Formula & Space group & Method & Result \\
\hline
Co3AuSi6 & R-3m & r²SCAN & Co 3d contribution to N(EF) in states per eV per Co atom 0.54; Au 5d contribution to N(EF) in states per eV per Au atom 0.11; Si 3p contribution to N(EF) in states per eV per Si atom 0.28 \\
Au6Zn2In & C2/m & r²SCAN & Au 5d contribution to N(EF) in states per eV per Au atom 0.072; Zn 3d contribution to N(EF) in states per eV per Zn atom 0.006; In 5s contribution to N(EF) in states per eV per In atom 0.15; In 5p contribution to N(EF) in states per eV per In atom 0.38 \\
Hf4Pd7Ga6 & Im-3m & r²SCAN & Hf 5d contribution to N(EF) in states per eV per Hf atom 1.00; Pd 4d contribution to N(EF) in states per eV per Pd atom 0.33; Ga 4s contribution to N(EF) in states per eV per Ga atom 0.061; Ga 4p contribution to N(EF) in states per eV per Ga atom 0.22 \\
YbCu4Ga8 & I4/mmm & r²SCAN & Yb 5d contribution to N(EF) in states per eV per Yb atom 0.28; Yb 4f contribution to N(EF) in states per eV per Yb atom 0.55; Cu 3d contribution to N(EF) in states per eV per Cu atom 0.083; Ga 4s contribution to N(EF) in states per eV per Ga atom 0.092; Ga 4p contribution to N(EF) in states per eV per Ga atom 0.19 \\
Er2Co2Al & Immm & r²SCAN & Er 5d contribution to N(EF) in states per eV per Er atom 0.57; Co 3d contribution to N(EF) in states per eV per Co atom 0.74; Al 3p contribution to N(EF) in states per eV per Al atom 0.57 \\
Cu2Zn7 & P-31m & r²SCAN & Cu 3d contribution to N(EF) in states per eV per Cu atom 0.063; Zn 3d contribution to N(EF) in states per eV per Zn atom 0.007 \\
ZrTi5 & C2/c & r²SCAN & Zr 4d contribution to N(EF) in states per eV per Zr atom 0.50; Ti 3d contribution to N(EF) in states per eV per Ti atom 0.70 \\
ScRhAu2 & P4/mmm & r²SCAN & Sc 3d contribution to N(EF) in states per eV per Sc atom 0.088; Rh 4d contribution to N(EF) in states per eV per Rh atom 0.052; Au 5d contribution to N(EF) in states per eV per Au atom 0.068 \\
Zr6RuBi2 & P-62m & r²SCAN & Zr 4d contribution to N(EF) in states per eV per Zr atom 1.03; Ru 4d contribution to N(EF) in states per eV per Ru atom 0.81; Bi 6s contribution to N(EF) in states per eV per Bi atom 0.007; Bi 6p contribution to N(EF) in states per eV per Bi atom 0.079 \\
Pd5Cu4Al & P4/mmm & r²SCAN & Pd 4d contribution to N(EF) in states per eV per Pd atom 0.18; Cu 3d contribution to N(EF) in states per eV per Cu atom 0.15; Al 3p contribution to N(EF) in states per eV per Al atom 0.28 \\
CaIr4B4 & P42/nmc & r²SCAN & Ca 3d contribution to N(EF) in states per eV per Ca atom 0.25; Ir 5d contribution to N(EF) in states per eV per Ir atom 0.49; B 2p contribution to N(EF) in states per eV per B atom 0.18 \\
La6Au3N2 & I4/mmm & r²SCAN & La 5d contribution to N(EF) in states per eV per La atom 1.37; La 4f contribution to N(EF) in states per eV per La atom 0.11; Au 5d contribution to N(EF) in states per eV per Au atom 0.096; N 2p contribution to N(EF) in states per eV per N atom 0.15 \\
Ba3Pt8Cu & R3m & r²SCAN & Ba 5d contribution to N(EF) in states per eV per Ba atom 0.32; Pt 5d contribution to N(EF) in states per eV per Pt atom 0.58; Cu 3d contribution to N(EF) in states per eV per Cu atom 0.11 \\
LaAs2P & Pm & r²SCAN & La 5d contribution to N(EF) in states per eV per La atom 0.005; La 4f contribution to N(EF) in states per eV per La atom 0.003; As 4s contribution to N(EF) in states per eV per As atom 0.003; As 4p contribution to N(EF) in states per eV per As atom 0.013; P 3p contribution to N(EF) in states per eV per P atom 0.014 \\
La5Mg8Ge8 & C2/m & r²SCAN & La 5d contribution to N(EF) in states per eV per La atom 0.69; La 4f contribution to N(EF) in states per eV per La atom 0.056; Ge 4s contribution to N(EF) in states per eV per Ge atom 0.010; Ge 4p contribution to N(EF) in states per eV per Ge atom 0.098 \\
K6InS4 & P63mc & r²SCAN+rVV10 & In 5s contribution to N(EF) in states per eV per In atom 0.14; In 5p contribution to N(EF) in states per eV per In atom 0.031; S 3p contribution to N(EF) in states per eV per S atom 0.041 \\